Q: What does r2SCAN meta-GGA give for a Zn atom (neighbours O at 1.99, 2.00 and 2.03 Å; H at 1.61 Å; nearest metal Zn at 2.89 Å; 1.61 Å from the defect) at an O vacancy holding one H (charge -1; as H on metal; the missing O was bonded to 2 Ga and 2 Zn; nearest metals Zn at 1.8 Å, Zn at 2.2 Å, Ga at 2.7 Å, Ga at 3.1 Å and Ga at 3.4 Å) in a-InGaZnO (In:Ga:Zn = 1:3:6) (remark: not checked against measurements; a learned potential made the glass; it may ionize in a larger cell; metals trap two of the electrons, and in HSE06 such forms are almost never as stable as charge +1; without the cell's charged background, about 0.2 eV higher per unit of positive charge; with the core hole its sign may differ)?
A: The ΔEB(Zn 1s, initial state) with respect to the pristine-film Zn average is 0.58 eV and the Zn 1s binding energy shift without final-state effects, relative to the same atom in the absence of the defect is 0.33 eV.